## WVSe2Te2 (space group No. 156)
rev-vdW-DF2 results
mass density: 7.867 g/cm3
mean nearest-neighbour (NN) spacing: 2.587 angstrom
unit cell dimension a: 3.432 angstrom
lattice parameter c: 13.41 angstrom
V-site bond length averaged over the 6 nearest neighbours: 2.594 angstrom

## SbNbSe4 (space group Cmmm)
DFT-PBE results
remark: doubtful: it includes the strain energy of another functional's geometry
formation energy per atom: -0.24 eV per atom

## 1T-TiSe2 (space group No. 164), under 1.5 GPa
rev-vdW-DF2 results
remark: without LO-TO splitting
ω_max(Γ): 308 cm^-1

## Ni2SeS (space group P-6m2)
MACE-MPA-0 (machine-learned potential) results
bulk modulus B0: 119 GPa